DFT results

Formula	Symmetry	System	Theory	Remark	Result	experimental value
orthorhombic Hf$_{2}$ZrTiO$_{8}$	C222, no. 21	+4.5% biaxial strain parallel to (001)	PBEsol	doubtful	directional harmonic mean hole mass ⟨1/m$_{h}$*⟩⁻¹ 1.826 mₑ; ΔE vs. the undeformed cell 29.82 meV atom⁻¹	-
ferroelectric sodium nitrite	-	-1% axial strain in the [010] direction	PBEsol+D3	doubtful	directional harmonic mean hole mass ⟨1/m$_{h}$*⟩⁻¹ 5.334 mₑ	-
A-type yttrium(III) oxide	-	-	r²SCAN	-	directional harmonic mean hole mass ⟨1/m$_{h}$*⟩⁻¹ 0.936 mₑ	-
Si2N2O	Cmc21	-	vdW-DF	doubtful	directional harmonic mean hole mass ⟨1/m$_{h}$*⟩⁻¹ 4.118 mₑ	-
orthorhombic CaHgAsI	Pmm2, no. 25	-	PBEsol	doubtful	directional harmonic mean hole mass ⟨1/m$_{h}$*⟩⁻¹ 1.822 mₑ	-
tetragonal ordered Sn$_{0.1}$Si$_{0.4}$Ge$_{0.5}$	I$\bar{4}$, no. 82	+1.6% axial strain in the [001] direction	PBEsol	-	directional harmonic mean hole mass ⟨1/m$_{h}$*⟩⁻¹ 0.113 mₑ; ΔE vs. the undeformed cell 1.732 meV atom⁻¹; uniaxial normal stress (compression negative) 1.581 GPa	-
monoclinic Na$_{2}$H$_{3}$CO$_{4}$F	P2$_{1}$/m, no. 11	-1% biaxial strain parallel to (010)	PBEsol	doubtful	directional harmonic mean hole mass ⟨1/m$_{h}$*⟩⁻¹ 5.090 mₑ	-
cubic ordered Al$_{0.75}$In$_{0.25}$N	Pm$\bar{3}$m, no. 221	-	WC	doubtful	directional harmonic mean hole mass ⟨1/m$_{h}$*⟩⁻¹ 0.411 mₑ	-
SnSi5C6	R3	-	PBE	-	directional harmonic mean hole mass ⟨1/m$_{h}$*⟩⁻¹ 0.629 mₑ	-
rhombohedral nickel phosphorus triselenide	R3, no. 146	+1.5% biaxial strain parallel to (0001)	rev-vdW-DF2	doubtful: the gap is so narrow that the bands may be inverted	directional harmonic mean hole mass ⟨1/m$_{h}$*⟩⁻¹ 0.837 mₑ	-
orthorhombic lithium borofluoride	Cmcm, no. 63	-	PBE	doubtful	directional harmonic mean hole mass ⟨1/m$_{h}$*⟩⁻¹ 5.492 mₑ	-
trigonal CdZn$_{3}$S$_{2}$Se$_{2}$	P3m1, no. 156	-3.6% biaxial strain parallel to (0001)	PBE	-	directional harmonic mean hole mass ⟨1/m$_{h}$*⟩⁻¹ 0.309 mₑ; ΔE vs. the undeformed cell 22.83 meV atom⁻¹; average in-plane stress (σ$_{xx}$ + σ$_{yy}$)/2 (tensile > 0) -4.401 GPa	-
monoclinic ordered InTe$_{0.5}$Se$_{0.5}$	Cm, no. 8	-	PBE+D3(BJ)	doubtful: the gap is so narrow that the bands may be inverted	directional harmonic mean hole mass ⟨1/m$_{h}$*⟩⁻¹ 0.086 mₑ	-
matlockite-type BaFCl	-	-0.5% axial strain in the [110] direction	PBE	-	directional harmonic mean hole mass ⟨1/m$_{h}$*⟩⁻¹ 1.722 mₑ; ΔE vs. the undeformed cell 0.096 meV atom⁻¹; uniaxial normal stress (compression negative) -0.229 GPa	-
Mg2CdZnSe4	C2/m	-	revPBE	doubtful	directional harmonic mean hole mass ⟨1/m$_{h}$*⟩⁻¹ 0.824 mₑ	-
24R-carborundum	-	-0.5% biaxial strain parallel to (0001)	GFN1-xTB (tight binding)	-	directional harmonic mean hole mass ⟨1/m$_{h}$*⟩⁻¹ 0.918 mₑ	unstrained SiC (phase not stated): hole mass 1 m_e
ZrSnSSe3	P3m1	+1.2% biaxial strain in the (0001) plane	PBEsol	-	directional harmonic mean hole mass ⟨1/m$_{h}$*⟩⁻¹ 0.610 mₑ	-
monoclinic MgCdZn$_{2}$Si$_{2}$O$_{8}$	C2, no. 5	-1% biaxial strain parallel to (010)	r²SCAN	doubtful	directional harmonic mean hole mass ⟨1/m$_{h}$*⟩⁻¹ 2.912 mₑ	-
monoclinic TaVO$_{5}$	P2$_{1}$/m, no. 11	-	PBE+D3(BJ)	doubtful: the cell's symmetry or starting geometry may have kept it from a lower structure	directional harmonic mean hole mass ⟨1/m$_{h}$*⟩⁻¹ 2.624 mₑ	-
trigonal Hf$_{3}$Si$_{3}$N$_{8}$	P31c, no. 159	-	PBEsol	-	directional harmonic mean hole mass ⟨1/m$_{h}$*⟩⁻¹ 1.089 mₑ	-
monoclinic ordered Hf$_{0.25}$Ti$_{0.75}$O$_{2}$	Cm, no. 8	-	r2SCAN+rVV10	-	directional harmonic mean hole mass ⟨1/m$_{h}$*⟩⁻¹ 3.175 mₑ	-
CSi2O6	C2	-	mBJ	-	directional harmonic mean hole mass ⟨1/m$_{h}$*⟩⁻¹ 3.266 mₑ	-
B3Nb3N8	P-6	-	PBEsol	-	directional harmonic mean hole mass ⟨1/m$_{h}$*⟩⁻¹ 1.087 mₑ	-
monoclinic ordered PbS$_{0.375}$Se$_{0.625}$	C2/m, no. 12	-	PBE	doubtful	directional harmonic mean hole mass ⟨1/m$_{h}$*⟩⁻¹ 0.127 mₑ	-
defect chalcopyrite cadmium selenogallate	I$\bar{4}$, no. 82	-	PBE	-	directional harmonic mean hole mass ⟨1/m$_{h}$*⟩⁻¹ 0.322 mₑ	-
cubic BaTi$_{2}$SnO$_{6}$	Fm$\bar{3}$m, no. 225	-	PBE+U	-	directional harmonic mean hole mass ⟨1/m$_{h}$*⟩⁻¹ 0.877 mₑ	-
orthorhombic titanium(IV) oxide	C222$_{1}$, no. 20	-	PBE	doubtful	directional harmonic mean hole mass ⟨1/m$_{h}$*⟩⁻¹ 1.452 mₑ	TiO2 (anatase, I41/amd): hole mass 0.8 m_e (298 K)
monoclinic La$_{2}$HfGeO$_{7}$	Cm, no. 8	under 5 GPa	PBE	doubtful	directional harmonic mean hole mass ⟨1/m$_{h}$*⟩⁻¹ 3.590 mₑ	-
rhombohedral ordered MgS$_{0.5}$Se$_{0.5}$	R3m, no. 160	-	PBEsol	-	directional harmonic mean hole mass ⟨1/m$_{h}$*⟩⁻¹ 0.639 mₑ	-
monoclinic InGaSe$_{3}$	Cm, no. 8	-	PBE	-	directional harmonic mean hole mass ⟨1/m$_{h}$*⟩⁻¹ 0.664 mₑ	-
LiSbF6	R-3	-	r²SCAN	doubtful	directional harmonic mean hole mass ⟨1/m$_{h}$*⟩⁻¹ 6.343 mₑ	-
orthorhombic BaPbZr$_{2}$O$_{6}$	Pmm2, no. 25	-1.5% biaxial strain parallel to (001)	vdW-DF	doubtful	directional harmonic mean hole mass ⟨1/m$_{h}$*⟩⁻¹ 1.676 mₑ	-